DFT results

Ag1 Au1 F5 Li3 (Imm2, No. 44) by DFT (PBEsol) => mean distance from Au to its 6 nearest neighbours 2.611 Å